PBE+D3(BJ) run on SiO2 (I41/amd, No. 141) finished: energy relative to the P3221 structure = 59.22 meV/atom
DFT (LDA) run on Se (R-3, No. 148) finished: energy relative to the P3221 structure = 40.72 meV/atom, shear modulus (Hill average) = 21.21 GPa, Young's modulus (Hill average) = 51.14 GPa, Poisson's ratio (Hill average) = 0.206 [measured: Se (amorphous): shear modulus 3.74 GPa (glass, listed for glass transition range), Young's modulus 10.3 GPa (293 K), Poisson's ratio 0.315 (ultrasonic sound velocity)]
MACE-MPA-0 (machine-learned potential) run on rutile GeO2 (P42/mnm) finished: energy relative to the P3221 structure = 6.74 meV/atom
DFT-HSE06 run on SnO2 (P3121, No. 152) (remark: doubtful: it includes the strain energy of another functional's geometry) finished: energy relative to the P3221 structure = 0.10 meV/atom
DFT-r2SCAN run on Te (Cmmm, No. 65) (remark: doubtful: it includes the strain energy of another functional's geometry) finished: energy relative to the P3221 structure = 58.44 meV/atom
DFT-r2SCAN run on S (C2/m, No. 12) (remark: doubtful: it includes the strain energy of another functional's geometry) finished: energy relative to the P3221 structure = 572.1 meV/atom